Calculated properties

all-amorphous ZrO2-on-Al2O3 stack, O vacancy (charge 0; 1.9 Å into the amorphous ZrO2 from the interface; nearest its centre are Zr at 2.0 Å, Zr at 2.1 Å and Zr at 2.2 Å) in a stack by PBEsol on HSE06 geometries (remark: atoms' shifts narrowly missed their lab check; one small model of the interface) → defect-induced initial-state ΔE_B(Zr 3d) for one atom at a distance of 2.0 Å from the defect center 0.13 eV, defect-induced initial-state ΔE_B(Zr 3d) for one atom at a distance of 2.1 Å from the defect center -0.36 eV, defect-induced initial-state ΔE_B(Zr 3d) for one atom at a distance of 2.2 Å from the defect center -0.36 eV, change in O 1s binding energy on introducing the defect (initial-state model, single atom, lower in value of 2 kinds of site 2.5 Å from the defect centre) 0.06 eV, initial-state O 1s core-level shift (CLS) in binding energy due to the defect for a single atom at 2.5 Å from its centre (higher in value of 2 inequivalent sites there) 0.17 eV, defect-induced initial-state ΔE_B(O 1s) for one atom at a distance of 2.7 Å from the defect center 0.11 eV